Formula	Symmetry	Case	Functional	Remark	Result	lab value
HfZrS₄	#12	two-dimensional structure, 3-layer	LDA	-	ionization energy 6.49 eV	-
stishovite (silicon dioxide)	-	(110)-oriented surface, d_slab = 8.9 Å	PBE+D3	doubtful: it includes the strain energy of another functional's geometry	surface energy 1.73 J/m²	SiO2 (phase not stated): mean surface energy 0.287 J/m² (surface free energy in vacuo)